crystal	case	theory	remark	jump distance [Å]	largest net host-atom displacement for the hop across the barrier [Å]	diffusion barrier of that individual hop from its less stable site, with coarser settings [eV]	E_m of that single hop from its lower-energy site (coarser settings) [eV]
fluorosilicate glass (SiOF) with 7% F (modelled as Si36F8O68)	one He atom, at one cell's bottleneck, in a ring of 11 Si and 11 O atoms, centred 2.21 Å from the nearest atom of the undisturbed glass, closest contact He to O 2.42 Å	r2SCAN+rVV10	the glass is a bond-switching model	6.2	0.1	0.15	0.19
organosilicate glass (SiCOH) with 25% of the bridging O atoms replaced by CH2 (Si32C16O48H32 supercell)	one Ar atom, closest guest–host pair Ar···H at 2.33 Å, in one cell's bottleneck centred 1.65 Å from the nearest atom of the glass without the guest	r2SCAN+rVV10	the glass is a bond-switching model	5.6	0.3	0.27	0.55
a-SiCN:H (21 at.% H, Si46N32C26H28)	one He atom, at the bottleneck of one simulation cell, in a ring of 6 Si, 4 C and 2 N atoms, centered 1.35 Å from the nearest atom of the unperturbed glass, shortest contact He–H 1.80 Å	r2SCAN+rVV10	the glass is a bond-switching model	6.7	0.5	0.23	1.32
Si42C10O64 model of amorphous silicon oxycarbide containing 9 at.% carbon and no hydrogen	one Xe atom, in the ring of 7 Si and 7 O forming one cell's limiting constriction, whose centre lies 2.31 Å from the nearest atom of the undistorted network, shortest contact 2.70 Å for Xe···O	r2SCAN+rVV10	the glass is a bond-switching model	10.2	0.0	2.94	3.06
hydrogenated amorphous silicon carbonitride (SiCN:H) with 39% H (modelled as Si36N22C28H54)	one Xe atom, at one cell's bottleneck, centred 1.57 Å from the nearest atom of the undisturbed glass, closest contact Xe to H 2.81 Å	r2SCAN+rVV10	the glass is a bond-switching model	8.1	0.2	0.85	0.85
amorphous hydrogenated silicon nitride (SiN:H) with 20 atomic percent hydrogen (simulation cell Si44N62H26)	one N2 molecule, bottleneck of the migration path in one cell (ring of 9 Si, 9 N), centred 1.68 Å from the nearest unperturbed host atom, with a shortest contact of 2.06 Å between N and H	r2SCAN+rVV10	the glass is a bond-switching model; for the intact gas, which may also react with the glass	4.0	0.6	0.04	1.59
amorphous SiO2 of ordinary density, built by bond switching	one CO2 molecule, at one cell's bottleneck, in a ring of 7 Si and 7 O atoms, centred 2.04 Å from the nearest atom of the undisturbed glass, closest contact C to O 2.38 Å	r2SCAN+rVV10	the glass is a bond-switching model	7.2	0.1	1.22	1.30
vitreous Si4O5N2	one NH3 molecule, closest guest–host pair H···O at 1.96 Å, in one cell's bottleneck centred 2.31 Å from the nearest atom of the glass without the guest	r2SCAN+rVV10	a learned potential made the glass; one of the path's saddles is unconfirmed, so the barrier may be too low	0.9	0.3	0.00	0.22